Calculated properties

formula; symmetry; case; theory; remark; result
monoclinic gallium sesquioxide; -; Sn–Mg complex (SnGa–MgGa), charge +1, spin 1/2, on the Ga site with 6 O at a mean 2.00 Å and the Ga site with 6 O at a mean 2.00 Å, about C1 symmetry, nucleus: Ga with 4 O at 1.81 to 1.92 Å, 1.92 Å from the atom with the most spin; DD-PBE0 on HSE06 geometries; -; "⁶⁹Ga quadrupolar coupling constant CQ 34.9 MHz; spin-up minus spin-down electron count in the atom's Voronoi cell -0.005 electrons"
wurtzite GaN; P63mc; Al on Ga's site next to Mg on Ga's site, charge 0, spin 1/2, about C1 symmetry, nucleus: Ga with 4 N at 1.91 to 1.96 Å, 5.0 Å from the atom with the most spin; DD-PBE0 on HSE06 geometries; "may not be the lowest state of this charge; not fully relaxed; the cell is far too small for this state"; "⁶⁹Ga quadrupolar coupling constant CQ -10.7 MHz; spin-up minus spin-down electron count in the atom's Voronoi cell 0.000 electrons"
MgO; Fm-3m; Ga on Mg's site next to Ga on Mg's site, charge +1, spin 1/2, about C2v symmetry, nucleus: Ga with 6 O at 2.03 to 2.04 Å, part of the defect, 3.07 Å from the atom with the most spin; DFT-HSE06; this charge is never the stable one; "⁶⁹Ga quadrupolar coupling constant CQ 2.63 MHz; quadrupolar asymmetry parameter ηQ 0.01; spin-up minus spin-down electron count in the atom's Voronoi cell 0.005 electrons; site-projected net spin of s character (PAW sphere) 0.005 electrons; spin-up minus spin-down p occupation in the atom's PAW sphere -0.001 electrons; atomic d spin population ρd (PAW sphere) -0.001 electrons"